First-principles data

RPBE against the same mixture relaxed again gives Nb5HfC4 (C2/m, No. 12) (compare: mixture) a RPBE formation energy with respect to the mixture of competing phases of 62 meV per atom.
RPBE against the same mixture relaxed again predicts that CoZr6As2 (P-62m, No. 189) (compare: mixture) has a RPBE formation energy with respect to the mixture of competing phases of -19 meV per atom.